Calculated properties

Sn2Ge4SeTe5 (P3m1), Bi substituting for Sn (3-fold site), 1 in 6; WC (remark: doubtful: it includes the strain energy of another functional's geometry); substitutional energy: 0.76 eV